rhombohedral Li₄AgI₅ (R3m, no. 160) was studied in TASK, where its direction-averaged hole mass mh (harmonic mean) equals 0.855 m_e. Within r2SCAN+rVV10, orthorhombic WCo (Pmma, no. 51) is found to have an average volume per atom of 12.7 Å³/atom.